Calculated properties

Calculations on HfCp2Me2 adsorbed on amorphous SiO2 with 4.1 F per nm² (coverage 0.69 × 10¹⁴ cm⁻², molecular state) with r2SCAN+rVV10 (remark: one small patch, and a learned potential made the glass; the surface is metastable, as it has a lower form) yield a net Bader charge of the adsorbate of 0.04 e and a vacuum level shift ΔE<sub>vac</sub> due to adsorption of -0.19 eV.
Calculations on Ru(hfac) adsorbed on Ru(0001) (hfac: hexafluoroacetylacetonate) with rev-vdW-DF2 yield a net Bader charge of the adsorbate of -1.00 e, a work function shift on adsorption at 1 adsorbate per 1.59 nm² of 0.05 eV and a largest harmonic frequency of the adsorbed species of 3045 cm-1.